formula; symmetry; case; functional; remark; DOS near E_F (about ±0.2 eV) [states/eV per atom]
tantalum(IV) selenide; -; 2D form, +2% biaxial strain in its plane; PBE+SOC; -; 0.739
Rb₂Zn₃GeAs₄; C222, #21; -; PBE+D3; doubtful; 0.115